DFT results

Be$_3$LuNi$_2$ (#191) by DFT (r2SCAN) → nearest neighbours (Ni–Be) 2.26 Å, nearest neighbours (Lu–Ni) 2.74 Å
Ca$_2$O$_4$V (#55) by r²SCAN+U → nearest neighbours (V–O) 1.84 Å, nearest neighbours (Ca–O) 2.32 Å
LaSe$_4$Y$_3$ (#221) by r²SCAN+rVV10 → nearest neighbours (La–Se) 2.92 Å, nearest neighbours (Y–Se) 2.92 Å
C5H11N3S (P21/c) by r²SCAN+rVV10 → nearest neighbours (H–N) 1.01 Å, nearest neighbours (C–H) 1.09 Å, nearest neighbours (C–N) 1.29 Å, nearest neighbours (C–S) 1.69 Å
ordered Ta$_{0.75}$Nb$_{0.25}$Mn$_2$ (#156) by DFT (r2SCAN) → nearest neighbours (Mn–Mn) 2.42 Å, nearest neighbours (Ta–Mn) 2.88 Å, nearest neighbours (Nb–Mn) 2.89 Å
La2Pd4CuSn3 (P-4m2) by DFT (r2SCAN) → nearest neighbours (Pd–Sn) 2.60 Å, nearest neighbours (Pd–Cu) 2.61 Å, nearest neighbours (La–Cu) 3.42 Å
C$_6$H$_{14}$CuN$_2$O$_5$ (#15) by r²SCAN+rVV10 → nearest neighbours (H–O) 0.98 Å, nearest neighbours (N–H) 1.02 Å, nearest neighbours (H–C) 1.09 Å, nearest neighbours (C–O) 1.24 Å, nearest neighbours (Cu–O) 1.96 Å
Rb2Ca2NpO6 (C2/m) by DFT (r2SCAN) → nearest neighbours (Np–O) 2.07 Å, nearest neighbours (Ca–O) 2.35 Å, nearest neighbours (Rb–O) 2.89 Å
Al$_5$Cu$_7$Ti (#44) by DFT (r2SCAN) → nearest neighbours (Cu–Cu) 2.42 Å, nearest neighbours (Cu–Al) 2.47 Å, nearest neighbours (Ti–Al) 2.82 Å
Cd$_2$CuO$_6$Te (#12) by DFT (r2SCAN) → nearest neighbours (Te–O) 1.90 Å, nearest neighbours (Cu–O) 1.96 Å, nearest neighbours (Cd–O) 2.14 Å
CeU2Se6 (C2/m) by r²SCAN+rVV10 → nearest neighbours (U–Se) 2.75 Å, nearest neighbours (Ce–Se) 2.91 Å
Ge$_3$Sc$_{10}$Te$_3$ (#189) by DFT (r2SCAN) → nearest neighbours (Sc–Ge) 2.77 Å, nearest neighbours (Sc–Sc) 2.81 Å, nearest neighbours (Sc–Te) 2.81 Å
BMoNi (#62) by DFT (r2SCAN) → nearest neighbours (Ni–B) 2.09 Å, nearest neighbours (Mo–B) 2.38 Å
F$_8$VYb$_2$ (#2) by r²SCAN+U → nearest neighbours (V–F) 1.88 Å, nearest neighbours (Yb–F) 2.20 Å
C$_{18}$H$_{12}$Br$_2$O$_2$ (#4) by r²SCAN+rVV10 → nearest neighbours (C–H) 1.08 Å, nearest neighbours (C–O) 1.36 Å, nearest neighbours (C–C) 1.37 Å, nearest neighbours (C–Br) 1.89 Å
Cd$_2$Sb$_2$Yb (#164) by r²SCAN+rVV10 → nearest neighbours (Cd–Sb) 2.87 Å, nearest neighbours (Yb–Sb) 3.19 Å
Bi$_6$GaO$_{12}$ (#148) by DFT (r2SCAN) → nearest neighbours (Ga–O) 2.02 Å, nearest neighbours (Bi–O) 2.20 Å
F$_9$Mg$_2$PbRb$_3$ (#164) by DFT (r2SCAN) → nearest neighbours (Mg–F) 1.98 Å, nearest neighbours (Pb–F) 2.40 Å, nearest neighbours (Rb–F) 2.96 Å
Ag$_2$AuBr$_6$Tl (#1) by r²SCAN+rVV10 → nearest neighbours (Au–Br) 2.46 Å, nearest neighbours (Ag–Br) 2.62 Å, nearest neighbours (Tl–Br) 3.22 Å
F$_8$KNa$_2$Sn (#10) by DFT (r2SCAN) → nearest neighbours (F–F) 1.96 Å, nearest neighbours (Sn–F) 1.97 Å, nearest neighbours (Na–F) 2.24 Å, nearest neighbours (K–F) 2.68 Å
C11H13NO (P21) by r²SCAN+rVV10 → nearest neighbours (C–H) 1.08 Å, nearest neighbours (C–O) 1.23 Å, nearest neighbours (C–N) 1.36 Å, nearest neighbours (C–C) 1.39 Å
GeNbZr (#62) by DFT (r2SCAN) → nearest neighbours (Nb–Ge) 2.66 Å, nearest neighbours (Zr–Ge) 2.80 Å
GaMg$_6$Pt$_2$ (#71) by DFT (r2SCAN) → nearest neighbours (Pt–Ga) 2.47 Å, nearest neighbours (Mg–Pt) 2.62 Å, nearest neighbours (Mg–Ga) 2.99 Å
Ge$_4$La$_2$Ni$_3$Sn (#115) by DFT (r2SCAN) → nearest neighbours (Ni–Ge) 2.35 Å, nearest neighbours (Sn–Ge) 2.68 Å, nearest neighbours (La–Ge) 3.19 Å